First-principles data

decomposition of adsorbed SiH₄ to adsorbed SiH₃ and adsorbed H on silicon-terminated C54 TiSi₂(111) with 7.3 preadsorbed chlorine atoms per square nanometer, A = 1.36 nm² by r²SCAN+rVV10//rev-vdW-DF2 (remark: the same calculation in rev-vdW-DF2 missed its lab check on clean surfaces' barriers; the surface itself rearranges; the layer rearranges into a lower form than its reference; the layer has a lower arrangement that the search missed; counts from the reactant's rearranged layer; the top may be too high, as its layer is in a higher form than the reactant's; may include a further rebuilding of the surface) => ETS − EIS, with the adsorbed reactant as initial state 0.61 eV
reaction Ru(dmpd)2(g) + 7 HCHO(g) → Ru(s) + 7 C2H2(g) + 7 CO(g) + 11 H2(g), dmpd: 2,4-dimethylpentadienyl by r²SCAN+rVV10//rev-vdW-DF2 (remark: this method missed its lab check, putting depositions too far uphill) => ΔEel for the reaction 21.97 eV, reaction free energy at 200 °C with each gas at 1 bar 7.77 eV, reaction free energy at 300 °C with each gas at 1 bar 5.37 eV, reaction free energy at 400 °C with each gas at 1 bar 2.93 eV
the intermediate in the aqueous cleavage of the Si-O bond of Si(OSiH3)2(CH3)-OSiH3 (a cluster model of a low-k organosilicate) by water (helped by ethylenediamine), 3 further explicit waters, etchant at 1 mol/L, associative path; at this point: adduct by ωB97M-V/SMD//B3LYP-D4 => Wiberg bond index (WBI) for the Si-O bond to the departing group 0.48, intrinsic atomic orbital partial charge on the central silicon atom 1.75 e, leaving-oxygen IAO charge -1.01 e
LaPd₂Si₂ (I4/mmm, tetragonal), (100) surface orientation, in-plane transport direction orthogonal to [010], no grain boundaries, purely diffuse surface scattering by r²SCAN + a Boltzmann size-effect model (remark: not checked against measurements; its bulk resistivity comes from a calculation that missed its lab check) => thin-film resistivity at 295 K and 5 nm thickness 16.0 μΩ cm, thin-film resistivity at 295 K and 10 nm thickness 13.4 μΩ cm, thin-film resistivity at 295 K and 20 nm thickness 12.0 μΩ cm
O₃ adsorbed on the clean MgO(100) surface, coverage 0.71 × 10¹⁴ cm⁻², molecular state by r²SCAN+rVV10 (remark: the gap nearly closes, so it's sensitive to the cell and method) => Q_Bader(adsorbate), net -0.42 e, vacuum-level change caused by the adsorbate 0.20 eV
tetragonal (P42/nmc) Hf0.5Zr0.5O2 with Lu on 6.25% of the cation sites and compensating vacancies on 1.56% of the O sites, stress-free, one quasi-random Hf15Zr15Lu2O63 cell by DFT-HSE06 (remark: not checked against measurements) => computed band gap (counting any defect levels) 5.8 eV
wurtzite BeO (P6₃mc, hexagonal), lithium substituting for beryllium (LiBe), defects of charge -1 at 1 × 10²⁰ cm⁻³, no scattering by free electrons or holes by PBEsol (partly with r²SCAN force constants) + T-matrix and Boltzmann transport (remark: the same calculation in r2SCAN missed its lab check on dopants that give free carriers) => average defect scattering rate of 3 THz phonons from mass contrast alone 0.0027 ns⁻¹, average defect scattering rate of 4 THz phonons from mass contrast alone 0.0086 ns⁻¹, average defect scattering rate of 6 THz phonons from mass contrast alone 0.044 ns⁻¹, average defect scattering rate of 8 THz phonons from mass contrast alone 0.15 ns⁻¹, average defect scattering rate of 12 THz phonons from mass contrast alone 1.1 ns⁻¹, average defect scattering rate of 16 THz phonons from mass contrast alone 0.98 ns⁻¹
W (Im-3m, cubic), strained along the (100) plane normal, no lateral cell relaxation by DFT-r2SCAN => length of the most stretched W–W bond at 15% tensile strain 3.642 Å
gas-phase dissociation SnMe(NMe2)⁺ → Sn(NMe2)⁺ + CH3 by ωB97M-V//ωB97X-D3(BJ) (remark: not checked against measurements) => D(0 K) 1.29 eV
Si–O bond cleavage in Si(OH)₃-OSiH₃ (SiO₂ cluster model) by HF with HCl in aqueous solution, 1 M pre-complexed etchant, +3 explicit H2O, associative route, alternative to the lowest route found by PBE0-D3(BJ)/SMD//B3LYP-D4 (remark: this method missed its lab check) => Gibbs free energy of activation ΔG‡ at 25 °C for the greatest climb from the reactants or any previously reached minimum 63.9 kJ/mol
one Ir atom on free-standing monolayer h-BN with a four-atom hole (one B and its three neighbours) by HSE06+rVV10 on r²SCAN+rVV10 geometries (remark: the same calculation in r2SCAN+rVV10 missed its lab check) => adsorption energy at the most stable site, relative to the isolated atom (positive = bound) 5.85 eV, ETS (through-sheet penetration, free atom = 0) -5.86 eV, ΔE_min (ref. adatom on pristine sheet) -4.95 eV, energy of the penetration transition state referenced to the adatom on the pristine sheet -4.96 eV
the reaction SiH3SiH2SiH2* → SiH2SiH2* + SiH3* on Co/Si-terminated CoSi(100) by harmonic transition-state theory on RPBE//rev-vdW-DF2 (remark: an adsorbate has partly split) => log10 kf(200 °C) in s⁻¹ 8.1, log10 kf(300 °C) in s⁻¹ 8.9, log10 kf(400 °C) in s⁻¹ 9.5
NiSi (Pnma, orthorhombic), yttrium substituting for silicon (YSi) by PBEsol on r²SCAN geometries (remark: not checked against measurements) => Y impurity formation energy, referenced to bulk Y and bulk Si 1.38 eV
P42/nmc-phase HfO₂ with 3.12% Al and 3.12% Sc cation substitution, compensated by vacancies on 1.56% of the O sites, zero stress, one Hf₃₀AlScO₆₃ special quasirandom structure (SQS) by r²SCAN+rVV10 (remark: the tetragonal cell is distorted, and is tetragonal only on average) => average Bader charge of Al 2.57 e, average Bader charge of Hf 2.73 e, average Bader charge of Sc 2.13 e, average Bader charge of O -1.38 e
Y-substituted polar orthorhombic Hf₀.₅Zr₀.₅O₂ with Y on 6.25% of cation sites and 1.56% of the O sites vacant to compensate it, biaxially strained (-3%) (111) film, one Hf₁₅Zr₁₅Y₂O₆₃ special quasi-random supercell, monodomain state, direction 1 the long axis and direction 3 the polar axis, with P measured from fluorite by DFT-PBEsol (remark: not checked against measurements) => e33 piezoelectric coefficient -2.20 C m⁻², e31 piezoelectric coefficient -0.41 C m⁻², e32 piezoelectric coefficient -1.85 C m⁻², e15 piezoelectric coefficient 0.02 C m⁻², e24 piezoelectric coefficient 0.92 C m⁻²
antipolar Pbca-ZrO₂ with 6.25% of the host cations replaced by gadolinium and 1.56% of the oxygen sites left vacant to compensate, lattice-matched to the polar phase's (111) plane under +3% biaxial strain, own minimum-energy orientation, cation disorder from a single Zr₃₀Gd₂O₆₃ SQS by r²SCAN+rVV10 => average Bader charge of Gd 2.22 e, average Bader charge of Zr 2.69 e, average Bader charge of O -1.35 e